| formula | symmetry | experiment | functional | result |
|---|---|---|---|---|
| Al1 La1 Pd2 | R-3m | - | DFT-r2SCAN | density 7.525 g/cm³; mean distance to the nearest neighbour 2.735 Å; lattice constant a 4.393 Å; lattice constant c 15.00 Å; mean distance from the Al site to its 6 nearest neighbours 2.609 Å |
| Nb2 Ta5 | R-3m | - | DFT-r2SCAN | density 14.35 g/cm³; mean distance to the nearest neighbour 2.838 Å; lattice constant a 4.676 Å; lattice constant c 19.99 Å; mean distance from the Nb site to its 8 nearest neighbours 2.858 Å |
| S1 Se3 V8 | I4mm | - | r2SCAN+D3(BJ) | density 6.184 g/cm³; mean distance to the nearest neighbour 2.482 Å; lattice constant a 4.397 Å; lattice constant c 18.80 Å; mean distance from S to its 5 nearest neighbours 2.388 Å; mean distance from Se to its 5 nearest neighbours 2.525 Å |
| Nb3W5 | Im-3m | - | DFT-r2SCAN | density 14.99 g/cm³; mean distance to the nearest neighbour 2.783 Å; lattice constant a 6.427 Å; mean distance from the Nb site to its 8 nearest neighbours 2.783 Å |
| Y3RhIn2Al3 | P-62m | - | DFT-r2SCAN | density 5.754 g/cm³; mean distance to the nearest neighbour 2.800 Å; lattice constant a 7.172 Å; lattice constant c 4.406 Å; mean distance from the Rh site to its 9 nearest neighbours 2.763 Å |
| Cs2 K3 Na1 Rb2 S4 | Fmm2 | - | DFT-r2SCAN | density 2.892 g/cm³; mean distance to the nearest neighbour 3.127 Å; lattice constant a 10.06 Å; lattice constant b 10.07 Å; lattice constant c 15.98 Å; mean distance from Na to its 4 nearest neighbours 2.953 Å |
| Al1 Cd1 Ga1 S1 Se2 Te1 | P1 | - | DFT-r2SCAN | density 4.615 g/cm³; mean distance to the nearest neighbour 2.407 Å; lattice constant a 5.849 Å; lattice constant b 5.916 Å; lattice constant c 6.754 Å; mean distance from Se to its 3 nearest neighbours 2.500 Å |
| SnWS2Te2 | P-6m2 | - | r2SCAN+rVV10 | density 7.172 g/cm³; mean distance to the nearest neighbour 2.670 Å; lattice constant a 3.562 Å; lattice constant c 13.10 Å; mean distance from the Sn site to its 6 nearest neighbours 2.611 Å |
| BiY3Se6 | Pm | - | r2SCAN+D3(BJ) | density 5.530 g/cm³; mean distance to the nearest neighbour 2.790 Å; lattice constant a 7.164 Å; lattice constant b 4.114 Å; lattice constant c 9.971 Å; β of the conventional cell 104.0 ° |
| Au1 O1 S1 Y1 | Cm | - | DFT-PBEsol | density 6.920 g/cm³ |
| Li1 S1 | P-1 | - | DFT-r2SCAN | density 1.810 g/cm³; mean distance to the nearest neighbour 2.293 Å; lattice constant a 4.147 Å; lattice constant b 4.282 Å; lattice constant c 5.046 Å; mean distance from the Li site to its 5 nearest neighbours 2.517 Å |
| Lu1 O8 Sc1 Ta2 | C2 | - | DFT-r2SCAN | density 8.606 g/cm³; mean distance to the nearest neighbour 1.946 Å; lattice constant a 6.831 Å; lattice constant b 10.71 Å; lattice constant c 4.979 Å; β of the conventional cell 131.2 ° |
| defect stannite ZnGa₂Se₄ | I-42m | ZnGa2Se4 (defect chalcopyrite (uncertain)): density 5.21 g/cm³ | DFT-r2SCAN | density 5.138 g/cm³; mean distance to the nearest neighbour 2.433 Å; lattice constant a 5.463 Å; lattice constant c 11.28 Å; mean distance from the Ga site to its 4 nearest neighbours 2.429 Å |
| Al2 Ca1 Mg1 | Fm-3m | - | DFT-r2SCAN | density 2.273 g/cm³; mean distance to the nearest neighbour 3.039 Å; lattice constant a 7.019 Å; mean distance from the Al site to its 8 nearest neighbours 3.039 Å |
| Be1 Li1 Sb1 | F-43m | - | DFT-r2SCAN | density 4.164 g/cm³; mean distance to the nearest neighbour 2.613 Å; lattice constant a 6.034 Å; mean distance from the Be site to its 4 nearest neighbours 2.613 Å |
| Li3 S3 Sb1 Se1 | Cm | - | DFT-HSE06 | density 2.916 g/cm³; mean distance to the nearest neighbour 2.396 Å; lattice constant a 8.109 Å; lattice constant b 8.087 Å; lattice constant c 6.831 Å; β of the conventional cell 126.1 ° |
| C3 N1 Sc5 | P6₃mc | - | DFT-r2SCAN | density 3.258 g/cm³; mean distance to the nearest neighbour 2.137 Å; lattice constant a 3.740 Å; lattice constant c 23.13 Å; mean distance from the Sc site to its first shell of neighbours 2.172 Å |
| Ag3 Ni2 Pd5 | Pm | - | DFT-PBEsol | density 11.22 g/cm³; mean distance to the nearest neighbour 2.646 Å; lattice constant a 4.769 Å; lattice constant b 2.733 Å; lattice constant c 11.17 Å; β of the conventional cell 98.52 ° |
| As2 Li4 Sr1 | R-3m | - | DFT-PBEsol | density 3.353 g/cm³; mean distance to the nearest neighbour 2.660 Å; lattice constant a 4.374 Å; lattice constant c 23.78 Å; mean distance from the As site to its 7 nearest neighbours 2.662 Å |
| In4P3Bi | P-43m | - | DFT-r2SCAN | density 5.525 g/cm³; mean distance to the nearest neighbour 2.626 Å; lattice constant a 6.116 Å; mean distance from the Bi site to its 4 nearest neighbours 2.804 Å |
| AlGa2N3 | Imm2 | - | DFT-r2SCAN | density 5.207 g/cm³; mean distance to the nearest neighbour 1.907 Å; lattice constant a 3.154 Å; lattice constant b 9.462 Å; lattice constant c 4.455 Å; mean distance from the Ga site to its 4 nearest neighbours 1.952 Å |
| Co1 Ga1 Pd1 Ti1 | F-43m | - | DFT-r2SCAN | density 8.476 g/cm³; mean distance to the nearest neighbour 2.621 Å; lattice constant a 6.053 Å; mean distance from the Co site to its 8 nearest neighbours 2.621 Å |
| CsAgC2 | P4/mmm | - | DFT-HSE06 | density 3.528 g/cm³; mean distance to the nearest neighbour 1.998 Å; lattice constant a 4.843 Å; lattice constant c 5.314 Å; mean distance from the Ag site to its 2 nearest neighbours 2.038 Å |
| Nb1 S2 Te2 Zr1 | Cm | - | r2SCAN+D3(BJ) | density 5.576 g/cm³; mean distance to the nearest neighbour 2.604 Å; lattice constant a 14.02 Å; lattice constant b 3.649 Å; lattice constant c 6.338 Å; β of the conventional cell 112.4 ° |
| Cu3 Nb1 Ru3 Ta2 Ti3 | Cmm2 | - | DFT-r2SCAN | density 10.22 g/cm³; mean distance to the nearest neighbour 2.623 Å; lattice constant a 4.324 Å; lattice constant b 12.97 Å; lattice constant c 6.329 Å; mean distance from the Cu site to its 8 nearest neighbours 2.679 Å |
| CuAg | Fd-3m | CuAg (amorphous): density 9.75 g/cm³ (metallic glass) | DFT-r2SCAN | density 9.768 g/cm³; mean distance to the nearest neighbour 2.741 Å; lattice constant a 7.754 Å; mean distance from the Cu site to its 12 nearest neighbours 2.741 Å |
| Cu1 Mo2 Rh1 | Pmmm | - | DFT-PBEsol | density 10.75 g/cm³; mean distance to the nearest neighbour 2.612 Å; lattice constant a 2.671 Å; lattice constant b 3.948 Å; lattice constant c 5.250 Å; mean distance from the Cu site to its 12 nearest neighbours 2.692 Å |
| SrCd2O3 | Immm | - | DFT-r2SCAN | density 6.610 g/cm³; mean distance to the nearest neighbour 2.295 Å; lattice constant a 3.405 Å; lattice constant b 4.594 Å; lattice constant c 11.58 Å; mean distance from the Cd site to its 5 nearest neighbours 2.277 Å |
| B1 N3 Zr4 | Pm-3m | - | DFT-r2SCAN | density 6.867 g/cm³; mean distance to the nearest neighbour 2.329 Å; lattice constant a 4.657 Å; mean distance from the Zr site to its 6 nearest neighbours 2.329 Å |
| Pb5 Se6 Zn1 | C2/m | - | DFT-r2SCAN | density 7.842 g/cm³; mean distance to the nearest neighbour 2.852 Å; lattice constant a 7.460 Å; lattice constant b 12.71 Å; lattice constant c 7.470 Å; β of the conventional cell 109.7 ° |
| Al1 Ru1 Ta2 | Immm | - | DFT-r2SCAN | density 12.79 g/cm³; mean distance to the nearest neighbour 2.685 Å; lattice constant a 3.201 Å; lattice constant b 4.383 Å; lattice constant c 9.068 Å; mean distance from the Ta site to its 14 nearest neighbours 2.930 Å |
| Hg4Zn4S7Se | P3m1 | - | DFT-r2SCAN | density 6.173 g/cm³; mean distance to the nearest neighbour 2.404 Å; lattice constant a 3.989 Å; lattice constant c 26.69 Å; mean distance from the Hg site to its 4 nearest neighbours 2.556 Å |